At the r2SCAN level, AlB2-type YB2 in P6/mmm shows a phonon-limited resistivity at 300 K along the most conductive direction (r2SCAN) of 14.11 μΩ-cm, a r2SCAN electrical resistivity anisotropy ratio (max/min) of 1.11, a ρph(77 K) from Ziman's formula with r2SCAN of 1.00 μΩ-cm, a phonon-limited (1/ρ)(dρ/dT) at T = 300 K from r2SCAN of 0.48 % per K, a Drude mean free time of electrons at 300 K from the r2SCAN functional of 12.4 fs and a ħω_p (r²SCAN) of 5.21 eV.
At the r2SCAN level, TiWTc2 in Fm-3m shows a phonon-limited resistivity at 300 K along the most conductive direction (r2SCAN) of 7.73 μΩ-cm, a r2SCAN electrical resistivity anisotropy ratio (max/min) of 1, a ρph(77 K) from Ziman's formula with r2SCAN of 0.82 μΩ-cm, a phonon-limited (1/ρ)(dρ/dT) at T = 300 K from r2SCAN of 0.388 % per K, a τ_Drude(300 K) of 34.2 fs and a ħω_p (r²SCAN) of 4.30 eV.
At the r2SCAN level, MgZnSi in F-43m shows a phonon-limited resistivity at 300 K along the most conductive direction (r2SCAN) of 78.96 μΩ-cm, a r2SCAN electrical resistivity anisotropy ratio (max/min) of 1, a ρph(77 K) from Ziman's formula with r2SCAN of 12.02 μΩ-cm, a phonon-limited (1/ρ)(dρ/dT) at T = 300 K of 0.37 % per K, a Drude mean free time of electrons at 300 K from the r2SCAN functional of 23.7 fs and a ħω_p (r²SCAN) of 1.62 eV.
At the r2SCAN level, ScPd3Au in Cmmm shows a phonon-limited resistivity at 300 K along the most conductive direction (r2SCAN) of 7.12 μΩ-cm, a r2SCAN electrical resistivity anisotropy ratio (max/min) of 2, a ρph(77 K) from Ziman's formula with r2SCAN of 1.51 μΩ-cm, a phonon-limited (1/ρ)(dρ/dT) at T = 300 K from r2SCAN of 0.357 % per K, a Drude mean free time of electrons at 300 K from the r2SCAN functional of 32.4 fs and a ħω_p (r²SCAN) of 4.11 eV.
At the r2SCAN level, Y3InN in Pm-3m shows a phonon-limited resistivity at 300 K along the most conductive direction (r2SCAN) of 25.14 μΩ-cm.
According to r2SCAN, BaSn5 in P6/mmm has a phonon-limited resistivity at 300 K along the most conductive direction (r2SCAN) of 40.73 μΩ-cm.
At the r2SCAN level, BaNiSi3 in I4mm shows a phonon-limited resistivity at 300 K along the most conductive direction (r2SCAN) of 21.42 μΩ-cm, a r2SCAN electrical resistivity anisotropy ratio (max/min) of 2.41, a ρph(77 K) from Ziman's formula with r2SCAN of 3.27 μΩ-cm, a phonon-limited (1/ρ)(dρ/dT) at T = 300 K from r2SCAN of 0.382 % per K, a Drude mean free time of electrons at 300 K from the r2SCAN functional of 8.8 fs and a ħω_p (r²SCAN) of 4.58 eV.
According to r2SCAN, ZrZn2Al in P4/mmm has a phonon-limited resistivity at 300 K along the most conductive direction (r2SCAN) of 11.56 μΩ-cm, a r2SCAN electrical resistivity anisotropy ratio (max/min) of 1.24, a ρph(77 K) from Ziman's formula with r2SCAN of 1.77 μΩ-cm, a phonon-limited (1/ρ)(dρ/dT) at T = 300 K from r2SCAN of 0.37 % per K, a Drude mean free time of electrons at 300 K from the r2SCAN functional of 16.4 fs and a ħω_p (r²SCAN) of 4.91 eV.